{"compound": "2H-AlN", "system": "Mg_Al–V_N pair, charge-state-specific ground-state geometry", "method": "HSE06", "remark": "not checked against measurements", "formation energy relative to the unstrained crystal at -1.5% hydrostatic volume strain, charge +2, Fermi energy at the valence band edge [meV]": 221, "formation energy relative to the unstrained crystal at +1.5% hydrostatic volume strain, charge +2, Fermi energy at the valence band edge [meV]": -224, "formation enthalpy change of the defect in charge state +2 with -2% equibiaxial strain in the (001) plane, Fermi energy at the valence-band edge [meV]": 145, "formation enthalpy change of the defect in charge state +2 with +2% equibiaxial strain in the (001) plane, Fermi energy at the valence-band edge [meV]": -227, "E_form(ε = -1%) − E_form(ε = 0), uniaxial σ ∥ [100], q = +2, EF = EV, lowest-energy orientation [meV]": 11, "E_form(ε = +1%) − E_form(ε = 0), uniaxial σ ∥ [100], q = +2, EF = EV, lowest-energy orientation [meV]": -51}
{"compound": "YZn12", "space_group": "#139", "system": "geometry optimized at the r²SCAN level", "method": "HSE06 + Boltzmann transport with a constant mean free path", "remark": "the same calculation in r2SCAN missed its lab check; the mean Hall coefficient's sign depends on the scattering that is assumed", "initial slope dρ_H/dB of the ordinary Hall resistivity for B ∥ a at 295 K (negative if electron-like) [×10⁻¹⁰ m³/C]": -0.705, "low-field ordinary RH (295 K, H ∥ c) [×10⁻¹⁰ m³/C]": 4.50, "direction-averaged ordinary low-field Hall coefficient RH at 295 K (negative for electrons) [×10⁻¹⁰ m³/C]": 1.03}